Computed values

Crystal, Symmetry, System, Functional, Remark, Result
Pb₃CdSn₃Te₇, P1, "neutral V_Te (site 7 of 7), periodic cell with 28 atoms", optB88-vdW, -, calculated gap between filled and empty levels 0.132 eV
InGaN2, Cm, "As substituting for N (site 8 of 8), 1 in 16", r2SCAN meta-GGA, -, calculated gap between filled and empty levels 0.100 eV
post-perovskite MgGeO3, Cmcm, "Co substituting for Ge, 1 in 6", LDA+U, -, calculated gap between filled and empty levels 0.150 eV
InAl₃B₂P₆, P3m1, "Si_Al (site 1 of 3), sublattice concentration 1/9", r2SCAN meta-GGA, -, calculated gap between filled and empty levels 0.000 eV
Mg₂CuTeO₆, P1, -, DFT (PBEsol), -, calculated gap between filled and empty levels 0.534 eV
In₄GaAs₂Sb₃, I-4m2, "neutral Ga_In (next to 4 Sb), periodic cell with 30 atoms", DFT-LDA, -, calculated gap between filled and empty levels 0.000 eV
HfRh₃B, Pm-3m, "neutral V_B, periodic cell with 35 atoms", sX-LDA, "doubtful: the moment doesn't fit the electron count, so bands are partly filled on this k-mesh", calculated gap between filled and empty levels 0.000 eV; net spin moment of the cell 3.238 μB; largest spin moment on one atom 0.388 μB
Zn₃Ta₂O₈, C2/c, "Cu_Zn (site 2 of 2), sublattice concentration 1/6", HSE06 hybrid DFT, -, calculated gap between filled and empty levels 3.396 eV; net spin moment of the cell 1 μB; largest spin moment on one atom 0.786 μB
SnGe₃SeTe₃, Cm, "Al_Ge (site 3 of 3), sublattice concentration 1/18", DFT-LDA, -, calculated gap between filled and empty levels 0.000 eV
In₅Ga₃As₈, Pm, -, r2SCAN meta-GGA, -, calculated gap between filled and empty levels 0.200 eV; calculated widest gap near the Fermi level 0.201 eV
In₂Ga₂BAs₅, I-4m2, -, r2SCAN meta-GGA, -, calculated gap between filled and empty levels 0.177 eV
Bi3SbSeTe5, Cm, "neutral Bi vacancy (site 1 of 3), 30-atom cell", HSE06+D3(BJ), -, calculated gap between filled and empty levels 0.000 eV
CsRb₂IrO₄, I-4m2, -, HISS, -, calculated gap between filled and empty levels 2.358 eV; largest spin moment on one atom 0.852 μB
Hf₂TiSiO₈, Cmm2, "neutral V_O (site 3 of 4), periodic cell with 24 atoms", HSE06 hybrid DFT, -, calculated gap between filled and empty levels 2.124 eV; net spin moment of the cell 2 μB; largest spin moment on one atom 0.877 μB
ZrSe₂, P6₃/mmc, -, MS-PBEl, -, calculated gap between filled and empty levels 0.104 eV
GeC, P2/m, -, DFT-LDA, -, calculated gap between filled and empty levels 0.000 eV
Sb₆SeTe₈, P3m1, "Bi_Te (site 7 of 8), sublattice concentration 1/32", HSE06+D3(BJ), -, calculated gap between filled and empty levels 0.000 eV
Ba2BiTaO6, R-3, "Te substituting for Bi, 1 in 4", HSE06 hybrid DFT, -, calculated gap between filled and empty levels 1.726 eV; net spin moment of the cell 1 μB; largest spin moment on one atom 0.133 μB
Sr₂Cu₂ZnO₂S₂, I4/mmm, "Cl_S, doped with 25% chlorine", vdW-DF2, -, calculated gap between filled and empty levels 0.000 eV
Cd4Se3Te, P-4m2, "Bi substituting for Se (site 2 of 2), 1 in 12", r2SCAN meta-GGA, -, calculated gap between filled and empty levels 0.000 eV
In₂Ga₂S₃Se₃, C2, "neutral V_Se (site 1 of 2), periodic cell with 30 atoms", r2SCAN meta-GGA, -, calculated gap between filled and empty levels 0.000 eV
Li₆UO₆, R-3m, "F_O, sublattice concentration 1/24", DD-r²SCANH, -, calculated gap between filled and empty levels 4.272 eV; net spin moment of the cell 1 μB; largest spin moment on one atom 1.105 μB
AgAlTe₂, I-42d, "Ti_Al, doped with 25% titanium", PBEsol+SOC, -, calculated gap between filled and empty levels 0.000 eV
CdHg₅STe₅, Cm, "neutral V_Hg (site 4 of 5), periodic cell with 36 atoms", DFT (PBEsol), -, calculated gap between filled and empty levels 0.000 eV
Sr2ZnS3, Pnma, "P substituting for S (site 2 of 3), 1 in 24", DD-r²SCANH, -, calculated gap between filled and empty levels 1.955 eV; net spin moment of the cell 1 μB; largest spin moment on one atom 0.441 μB
Mg2Cd2S3Te, R3m, "Bi substituting for Te, 1 in 4", HSE06 hybrid DFT, -, calculated gap between filled and empty levels 0.000 eV
Mn₂CoAl, F-43m, "Pb_Al, sublattice concentration 1/8", HSE06 hybrid DFT, "doubtful: the moment doesn't fit the electron count, so bands are partly filled on this k-mesh", calculated gap between filled and empty levels 0.000 eV; net spin moment of the cell 65.75 μB; largest spin moment on one atom 3.786 μB
KNaCu₂Te₂, P-3m1, "Sb_Te, sublattice concentration 1/8", DFT-LDA, -, calculated gap between filled and empty levels 0.000 eV
ScInAl₂N₄, R-3m, "P_N (site 4 of 5), doped with 12.5% phosphorus", HSE06 hybrid DFT, -, calculated gap between filled and empty levels 0.000 eV
hexagonal-diamond Ge, -, "Ni_Ge, sublattice concentration 1/48", HSE06 hybrid DFT, -, calculated gap between filled and empty levels 0.000 eV
FeAs2O, Pmc21, "neutral O vacancy, 32-atom cell", GAM, -, calculated gap between filled and empty levels 0.088 eV
BaB6, Pm-3m, "Sr substituting for Ba, 1 in 8", MS0, -, calculated gap between filled and empty levels 0.063 eV